Crystal, Symmetry, System, Method, Remark, Energy of defect formation with the Fermi level at the gap centre [eV], q minimizing the formation energy E_f(q) at E_F = E_g/2 above the VBM [e]
beta-Si3N4, P63/m, "Be on Si's site, with the pure elements as reservoirs", r2SCAN with HSE06 band edges, not checked against measurements, 0.84, -2